DFT results

r2SCAN+rVV10 predicts that tetragonal Hg1 K1 Na1 Te2 in I-4m2 has a volume of 32.6 Å³/atom.